DFT results

With evGW0@r²SCAN, we obtain for SnSi7 (Cm) (under biaxial strain of +1.6% in the (001) plane) a computed smallest direct gap of 1.129 eV.

With PBEsol, we obtain for chalcopyrite LiInTe2 (under biaxial strain of +2.4% in the (110) plane) an energy relative to the unstrained cell of 5.173 meV/atom and a mean in-plane stress, positive in tension of 1.068 GPa.